Computed values

clean (-111) face of HfO2 in the monoclinic phase, surface Hf atom (bonded to 6 O and H; 0.8 Å below the adsorbate-free surface's top heavy atom; one of 2 alike) beside reacted trisilylamine (split into SiH3 (on O) and H6NSi2 (on Hf)), adsorbed at a surface density of 0.76 × 10¹⁴ per cm²; HSE06 ΔSCF on r2SCAN+rVV10 geometries (remark: its lab check passed, but had no case like this; other products may be lower; less sure for a transition metal in a compound); Hf 4f7/2 binding energy shift relative to the substrate peak: -0.14 eV